Simulation summary

Mo(CO)6 adsorbed on Si(100)-(2×1), with one H on each dimer atom (1.18 nm² cell, gas at 10 Pa) was studied in transition-state theory on optB88-vdW//r²SCAN+rVV10 (remark: not checked against measurements), where its log10 of the equilibrium fractional coverage by the intact molecule, ignoring reactions (250 °C) equals -8.4.

Within transition-state theory on HSE06-D3(BJ)//r²SCAN+rVV10, bis(cyclopentadienyl)dimethylhafnium adsorbed on a full inhibitor layer of bis(dimethylamino)dimethylsilane (bound by SiMe2(NMe2)2 + H* → SiC4H12N* + C2H7N; 1.7 per nm²) on a-HfO2 slab with 6.7 surface OH per nm² (supercell area 1.19 nm², p_gas = 10 Pa) (remark: not checked against measurements; one patch of a glass that a learned potential made; with estimated vibrations) is found to have a log10 of the equilibrium fractional coverage by the intact molecule, ignoring reactions (250 °C) of -7.7.

MoO2Cl2 adsorbed on a full inhibitor layer of trichloro(propyl)silane (bound by Si(nPr)Cl3 + H* → SiC3H7Cl2* + HCl; 2.6 per nm²) on amorphous Si3N4 with surface densities of 4.3 NH2 and 4.3 NH per nm² (supercell area 1.16 nm², p_gas = 10 Pa) was studied in transition-state theory on r²SCAN+rVV10 (remark: not checked against measurements; one patch of a glass that a learned potential made; the slab has a lower form; with estimated vibrations), where its log10 of the equilibrium fractional coverage by the intact molecule, ignoring reactions (400 °C) equals -9.2.

Tricarbonyl(trimethylenemethane)ruthenium adsorbed on a full inhibitor layer of methanethiol (bound by MeSH → CH3S* + ½ H2; 6.2 per nm²), less one molecule per cell, on clean (100)-oriented TiN surface (supercell area 1.78 nm², p_gas = 10 Pa) was studied in transition-state theory on rev-vdW-DF2//r²SCAN+rVV10 (remark: not checked against measurements; with estimated vibrations), where its log10 of the equilibrium fractional coverage by the intact molecule, ignoring reactions (250 °C) equals -13.0.

MoO2Cl2 adsorbed on bare CoSi2(111) slab with a Si-Co-Si top trilayer (supercell area 1.10 nm², p_gas = 10 Pa) was studied in transition-state theory on r²SCAN+rVV10 (remark: not checked against measurements; the adsorbed molecule has a nearly broken bond), where its log10 of the equilibrium fractional coverage by the intact molecule, ignoring reactions (250 °C) equals 0.0.

Within transition-state theory on r²SCAN+rVV10, HfI4 adsorbed on a full inhibitor layer of (dimethylamino)trimethylsilane (bound by SiMe3(NMe2) → SiC5H14N* + ½ H2; 1.9 per nm²) on clean (0001) facet of Ru (supercell area 1.57 nm², p_gas = 10 Pa) (remark: not checked against measurements; with estimated vibrations) is found to have a log10 of the equilibrium fractional coverage by the intact molecule, ignoring reactions (250 °C) of -10.8.

HfCl4 adsorbed on a full inhibitor layer of butylphosphonic acid (bound by BuPO3H2 → PC4H10O3* + ½ H2; 5.4 per nm²), less one molecule per cell, on clean (111) facet of Cu (supercell area 1.48 nm², p_gas = 10 Pa) was studied in transition-state theory on r²SCAN+rVV10 (remark: not checked against measurements; the adsorbed precursor has a lower state, perhaps behind a barrier; the reference layer relaxed to a lower form; with estimated vibrations), where its log10 of the equilibrium fractional coverage by the intact molecule, ignoring reactions (250 °C) equals -10.4.

Within transition-state theory on rev-vdW-DF2//r²SCAN+rVV10, bis(ethylcyclopentadienyl)ruthenium adsorbed on a full inhibitor layer of bis(dimethylamino)dimethylsilane (bound by SiMe2(NMe2)2 + H* → SiC4H12N* + C2H7N; 2.1 per nm²) on a-SiO2 slab with 4.1 surface OH per nm² (supercell area 1.45 nm², p_gas = 10 Pa) (remark: not checked against measurements; one patch of a glass that a learned potential made; the slab has a lower form; with estimated vibrations) is found to have a log10 of the equilibrium fractional coverage by the intact molecule, ignoring reactions (250 °C) of -8.0.

H2O adsorbed on a full inhibitor layer of butanethiol (bound by BuSH + OH* → C4H9S* + H2O; 5.6 per nm²) on Cu2O(100) with 5.6×10¹⁴ cm⁻² bridging OH (copper native oxide model) (supercell area 1.43 nm², p_gas = 10 Pa) was studied in transition-state theory on HSE06-D3(BJ)//r²SCAN+rVV10 (remark: r2SCAN+rVV10 missed its lab check on layers' densities and losses), where its log10 of the equilibrium fractional coverage by the intact molecule, ignoring reactions (250 °C) equals -8.2.

Within transition-state theory on optB88-vdW//r²SCAN+rVV10, tetrakis(dimethylamido)hafnium adsorbed on a full inhibitor layer of ethanol (bound by EtOH → C2H5O* + ½ H2; 5.4 per nm²) on clean (0001) facet of Co (supercell area 1.47 nm², p_gas = 10 Pa) (remark: not checked against measurements; with estimated vibrations) is found to have a log10 of the equilibrium fractional coverage by the intact molecule, ignoring reactions (250 °C) of -7.8.

Within transition-state theory on HSE06-D3(BJ)//r²SCAN+rVV10, tetrakis(dimethylamido)hafnium adsorbed on a full inhibitor layer of ethanol (bound by EtOH + OH* → C2H5O* + H2O; 4.7 per nm²), less one molecule per cell, on a-Ta2O5 slab with 4.7 surface OH per nm² (supercell area 1.27 nm², p_gas = 10 Pa) (remark: not checked against measurements; one patch of a glass that a learned potential made; the slab has a lower form; with estimated vibrations) is found to have a log10 of the equilibrium fractional coverage by the intact molecule, ignoring reactions (250 °C) of -4.0.

Tetrakis(dimethylamido)molybdenum adsorbed on a full inhibitor layer of butanethiol (bound by BuSH → C4H9S* + ½ H2; 5.9 per nm²), less one molecule per cell, on bare Mo(110) (1.54 nm² cell, gas at 10 Pa) was studied in transition-state theory on r²SCAN+rVV10 (remark: not checked against measurements; its electronic state is in doubt; with estimated vibrations), where its log10 of the equilibrium fractional coverage by the intact molecule, ignoring reactions (250 °C) equals -10.6.